Task: estimate the RPBE result for titanium at the coincidence-lattice interface of ruthenium (0001) with the nitrogen-terminated (111) face of TiN (one solute atom per 1.01 nm², matched at 16:13 surface cells, rotated by 13.9°, TiN strained by 0.3% and 0.3%) (remark: not checked against measurements; an idealized interface, with no sites tried inside the TiN).
Answer: segregation energy at the preferred site with respect to the substitutional position in bulk Ru (negative = exothermic) -2.07 eV

Q: What does r²SCAN give for Sn at the (112̄2)[11̄00] symmetric tilt grain boundary of hcp Ru (substituting for Ru 2.3 Å from the boundary plane, one solute atom per 0.95 nm²) (remark: this method missed its lab check)?
A: The E_seg vs. substitutional solute in bulk Ru (E_seg < 0: segregation favored) is -0.16 eV.

Task: estimate the r²SCAN result for Ti at the coincidence interface of Ru(0001) with bcc Ta(110) (substituting on the most open Ru site, one solute atom per 0.76 nm², matched at 6:5 surface cells, rotated by 19.5°, Ta strained by 0.2% and -1.8%) (remark: not checked against measurements; an idealized interface, with no sites tried inside the Ta).
Answer: E_seg vs. substitutional solute in bulk Ru (E_seg < 0: segregation favored) 0.24 eV

Task: estimate the RPBE result for interfacial Co in the Ru(0001)/β-Si₃N₄(0001) coincidence-lattice supercell (one solute atom per 1.58 nm², matched at 25:3 surface cells, rotated by 30°, Si3N4 strained by 2.6% and 2.6%) (remark: not checked against measurements; an idealized interface, with no sites tried inside the Si3N4).
Answer: segregation energy at the preferred site with respect to the substitutional position in bulk Ru (negative = exothermic) -0.65 eV